Simulation summary

α-cristobalite SiO2(101) with 4.9 single silanols per nm², band of the Si-O stretch of OH bonded to Si (mixed with the motion of the slab's own bonds; bend of OH bonded to Si; the lower in wavenumber of 2 such; one mode per cell) at the reacting site before the step Zn-O-H* + Hf(NMe2)4 → Zn-O-Hf(NMe2)3* + HNMe2 (earlier: ZnMe2 binds at O-H and loses Me as CH4, then H2O replaces the grafted group's Me with OH, releasing CH4), 1.6 nm² cell; r2SCAN+rVV10 (remark: not checked against measurements); infrared intensity (per cell, field normal to the surface): 80 km/mol